Simulation summary

Q: What does DFT-PBEsol give for Au1 V1 (P4/nmm, no. 129) (under an applied pressure of 4 GPa)?
A: The mean density of states in a window of roughly ±0.2 eV centred on EF is 1.162 states/eV per atom, the average Fermi velocity is 2.373 10⁵ m/s, the spin polarization ratio near the Fermi energy is 9.99 % and the largest on-site spin moment is 0.321 Bohr magnetons.

Q: What does DFT-HSE06 give for Zn3Sc2Os (P4/mmm) (remark: doubtful)?
A: The mean density of states in a window of roughly ±0.2 eV centred on EF is 0.279 states/eV per atom.

Task: estimate the DFT-HSE06 result for C1 Hf1 Zr1 (Pmn21, no. 31) (with the lattice vectors of HfTiC).
Answer: mean density of states in a window of roughly ±0.2 eV centred on EF 0.450 states/eV per atom

Q: What does LDA+SOC give for Cu1 Rh1 (Pm-3m, no. 221)?
A: The mean density of states in a window of roughly ±0.2 eV centred on EF is 2.005 states/eV per atom, the average Fermi velocity is 2.589 10⁵ m/s and the largest on-site spin moment is 0.000 Bohr magnetons.

Q: What does DFT-PBEsol give for Cu1 Mo2 Ru1 (Fm-3m, no. 225)?
A: The mean density of states in a window of roughly ±0.2 eV centred on EF is 1.332 states/eV per atom, the average Fermi velocity is 3.121 10⁵ m/s, the Drude plasma energy ħω_p averaged over directions is 5.735 eV and the direction-averaged ρλ is 6.022 10⁻¹⁶ Ω m².

Q: What does WC give for Al1 Mo1 Pt2 (P4/mmm, no. 123)?
A: The mean density of states in a window of roughly ±0.2 eV centred on EF is 0.765 states/eV per atom and the average Fermi velocity is 4.124 10⁵ m/s.

Q: What does DFT-r2SCAN give for Ag1 In1 Zr6 (Pm-3, no. 200)?
A: The mean density of states in a window of roughly ±0.2 eV centred on EF is 0.895 states/eV per atom.

Q: What does DFT-PBEsol give for Cu1 V1 Zr1 (Imma, no. 74)?
A: The mean density of states in a window of roughly ±0.2 eV centred on EF is 1.490 states/eV per atom, the GH is 54.35 GPa, the Hill-averaged Young's modulus is 145.0 GPa, the Drude plasma energy ħω_p averaged over directions is 3.361 eV, the direction-averaged ρλ is 9.987 10⁻¹⁶ Ω m² and the Poisson's ratio (Voigt–Reuss–Hill average) is 0.334.

Q: What does DFT-PBEsol give for Pb3 S1 Te2 (Imm2, no. 44) (with the lattice vectors of Hg3STe2)?
A: The mean density of states in a window of roughly ±0.2 eV centred on EF is 0.135 states/eV per atom.

Q: What does DFT (LDA) give for Ag2 Pd1 Ti1 (Pmmn, no. 59)?
A: The mean density of states in a window of roughly ±0.2 eV centred on EF is 0.676 states/eV per atom.

Task: estimate the DFT-r2SCAN result for C49 HfGe2 (+2% [001] uniaxial strain).
Answer: mean density of states in a window of roughly ±0.2 eV centred on EF 0.252 states/eV per atom, strain energy per atom 4.108 meV/atom and σ (uniaxial, tension positive) 3.658 GPa

Task: estimate the optB88-vdW result for Ga2 Ir3 Zn1 (P4/mmm, no. 123).
Answer: mean density of states in a window of roughly ±0.2 eV centred on EF 0.192 states/eV per atom